r2SCAN run on Ca₃Mg₇Zn₂ [R3̄m] (remark: metallic, and in good metals electrons carry most of the heat) finished: bulk over shear modulus = 1.57, longitudinal sound speed = 5.36 km/s, transverse sound speed = 3.15 km/s, mean sound speed = 3.49 km/s, Debye temperature = 353 K, minimum lattice thermal conductivity = 0.75 W/(m K)
r²SCAN+rVV10 run on K3Tl2Br5 [C2/m] finished: energy of formation = -1.50 eV/atom
r2SCAN run on Ti4AuIn [Cmmm] finished: mean Bader basin volume (Ti) = 14.2 Å³, mean Bader basin volume (Au) = 25.7 Å³, mean Bader basin volume (In) = 21.0 Å³
r²SCAN+U+rVV10 run on KCdNiCl₆ [C2] finished: distance to the next valence band of its spin = 0.00 eV
r2SCAN run on PaAs₂ [P4/nmm] finished: mean Bader charge (Pa) = 1.83 e, mean Bader charge (As) = -0.92 e
r²SCAN+rVV10 shifted to the HSE06 gap run on K2PbCd2Te4 [C2/m] finished: calculated onset above band gap = 0.62 eV, onset of direct absorption at 10 per μm = 2.80 eV, direct absorption at 589 nm = 0.10 per μm, efficiency of an ideal solar cell 0.5 μm thick by direct absorption = 11.7 %
r²SCAN+rVV10 run on MgSb [Pbca] finished: nearest neighbours (Mg–Sb) = 2.84 Å
r²SCAN+rVV10 run on K4CePu3S8 [R-3m] finished: electrons per atom (filled shells, Pu 5f) = 5.3, band centre from the valence band top (filled shells, Pu 5f) = -1.08 eV, electrons per atom (filled shells, S 3p) = 4.8, band centre from the valence band top (filled shells, S 3p) = -3.21 eV
r2SCAN run on La4Cu3O4S4 [I-42m] finished: width of hyperbolic range = 0.13 eV, mean interband ε2 from 800 to 2500 nm = 0.26
r2SCAN run on Hf₂Nb₃Si₄ [P2₁/c] finished: electrons per atom (filled shells, Hf 5d) = 3.2, band centre from the Fermi level (filled shells, Hf 5d) = -2.90 eV, electrons per atom (filled shells, Nb 4d) = 4.5, band centre from the Fermi level (filled shells, Nb 4d) = -2.92 eV, electrons per atom (filled shells, Si 3p) = 2.8, band centre from the Fermi level (filled shells, Si 3p) = -3.96 eV
r²SCAN shifted to the HSE06 gap run on Li₃Pm₂SmS₆ [C2/m] (remark: 4f levels left out) finished: onset of direct absorption at 1 per μm = 3.54 eV, calculated onset above band gap = 0.87 eV, onset of direct absorption at 10 per μm = 3.62 eV, direct absorption at 589 nm = 0.00 per μm, efficiency of an ideal solar cell 0.5 μm thick by direct absorption = 0.8 %
r2SCAN run on Zr₂Ni₉Cu [P4/mmm] finished: electrons per atom (filled shells, Zr 4d) = 3.3, band centre from the Fermi level (filled shells, Zr 4d) = -3.11 eV, electrons per atom (filled shells, Ni 3d) = 8.9, band centre from the Fermi level (filled shells, Ni 3d) = -1.94 eV, electrons per atom (filled shells, Cu 3d) = 9.8, band centre from the Fermi level (filled shells, Cu 3d) = -2.71 eV
r2SCAN run on Mg5Au6In [Immm] finished: states at the Fermi level = 0.25 per eV per atom
HSE06 run on ordered Hf₀.₅Zr₀.₅O₂ [Cmmm] finished: calculated band gap = 5.30 eV
r²SCAN+rVV10 run on Ru(NH3)4(HSO3)2 [P21/c] finished: electron density of states mass = 0.60 m_e, effective density of conduction states at 300 K = 1.2e+19 per cm³, distance to the next conduction band = 0.57 eV, hole density of states mass = 34 m_e, effective density of valence states at 300 K = 4.9e+21 per cm³, distance to the next valence band = 0.00 eV
r²SCAN+rVV10 run on CuAl₅Te₈ [C2] finished: hole mass (along a) = 0.36 m_e, hole mass (along b) = 1.0 m_e, hole mass (along c) = 5.1 m_e
r2SCAN run on Mg₄Au₅Ge [P4/mmm] (remark: metallic, and in good metals electrons carry most of the heat) finished: bulk over shear modulus = 3.76, longitudinal sound speed = 3.44 km/s, transverse sound speed = 1.52 km/s, mean sound speed = 1.72 km/s, Debye temperature = 197 K, minimum lattice thermal conductivity = 0.53 W/(m K)
HSE06 run on Mn2F7 [P-1] finished: calculated least direct gap = 4.22 eV
r²SCAN+U run on Ra₂CrNpO₆ [Fm3̄m] finished: nearest neighbours (Cr–O) = 2.05 Å, nearest neighbours (Np–O) = 2.15 Å, nearest neighbours (Ra–O) = 2.97 Å
r2SCAN run on MgIrB4 [Pbam] finished: mean Bader charge (Mg) = 1.73 e, mean Bader charge (Ir) = -0.41 e, mean Bader charge (B) = -0.33 e
r2SCAN run on La₂Pd₃AlSn₄ [P4̄m2] finished: plasma frequency = 3.99 eV, rms Fermi velocity = 6.26 ×10⁵ m/s, resistivity times mean free path = 20.4 ×10⁻¹⁶ Ω m², lowest plasma frequency = 2.75 eV, highest plasma frequency = 4.49 eV, resistivity times mean free path along best axis = 16.9 ×10⁻¹⁶ Ω m²
r2SCAN run on Pd₅Ge₂ [C2/c] finished: reflectance (450 nm) = 49 %, reflectance (550 nm) = 53 %, reflectance (633 nm) = 56 %, reflectance (650 nm) = 56 %
r2SCAN run on SrCa2Ir [Pnma] finished: energy of formation = -0.26 eV/atom
r2SCAN run on Ca₂Ag₃Al₅ [Ibam] finished: mean Bader charge (Ca) = 1.40 e, mean Bader charge (Ag) = -1.81 e, mean Bader charge (Al) = 0.52 e
r²SCAN+SOC run on RaHf(AsO₄)₂ [C2/m] finished: valence spin splitting = 0.00 meV, valence spin splitting coefficient α = 0.00 eV Å, conduction spin splitting = 0.00 meV, conduction spin splitting coefficient α = 0.00 eV Å
r2SCAN run on MgPd9Al2 [P4/mmm] finished: states at the Fermi level per eV per atom of its element (Pd 4d) = 0.86, states at the Fermi level per eV per atom of its element (Al 3p) = 0.14
r²SCAN+rVV10 run on C₁₁H₁₉NO₄ [P1] finished: electrons per atom (filled shells, N 2p) = 3.5, band centre from the valence band top (filled shells, N 2p) = -4.38 eV
r²SCAN+rVV10 run on Y4Sb2AsSe [P2/m] finished: mean Bader basin volume (Y) = 16.3 Å³, mean Bader basin volume (Sb) = 40.2 Å³, mean Bader basin volume (As) = 34.9 Å³, mean Bader basin volume (Se) = 33.3 Å³
r²SCAN+rVV10 shifted to the HSE06 gap run on C₂₆H₃₈N₂ [P1̄] finished: refractive index at 589 nm (at 52° from b) = 1.58, refractive index at 589 nm (at 40° from a) = 1.75, refractive index at 589 nm (at 22° from c) = 1.79
r²SCAN+rVV10 run on KNaOsBr₆ [P3̄1c] finished: energy of formation = -0.92 eV/atom
r2SCAN run on Ca2Rh5GaGe2 [P4/mbm] finished: mean interband ε2 from 800 to 2500 nm = 31
r²SCAN+rVV10 run on AlS [P6₃/mmc] finished: volume = 21.9 Å³/atom